chalcopyrite zinc tin antimonide by r²SCAN + spin-orbit coupling (remark: The undoped crystal's own electrons and holes change the coefficient by 10 μV/K or more up to 10¹⁸ per cm³ at 300 K, up to 10¹⁹ at 600 K and up to 10²⁰ at 900 K, and the second set's often at heavier doping and lower temperature too. Those values, of which some even have their sign reversed, hang on the gap, and on giving electrons and holes the same relaxation time. r2SCAN usually makes a gap too narrow) => relaxation-time-normalized electrical conductivity of the undoped crystal parallel to the a axis at room temperature 0.19 ×10¹⁸ per Ω m s, relaxation-time-normalized electrical conductivity of the undoped crystal parallel to the a axis at 600 K 0.96 ×10¹⁸ per Ω m s, relaxation-time-normalized electrical conductivity of the undoped crystal parallel to the a axis at 900 K 3.0 ×10¹⁸ per Ω m s, ratio of c-axis electrical conductivity to relaxation time at room temperature without doping 0.17 ×10¹⁸ per Ω m s, ratio of c-axis electrical conductivity to relaxation time at 600 K without doping 0.88 ×10¹⁸ per Ω m s, ratio of c-axis electrical conductivity to relaxation time at 900 K without doping 2.7 ×10¹⁸ per Ω m s
ThSi2-type BaGe2 (space group I41/amd) by r2SCAN => transition temperature Tc calculated with μ* set to 0.10 6.1 K, transition temperature Tc calculated with μ* set to 0.16 3.8 K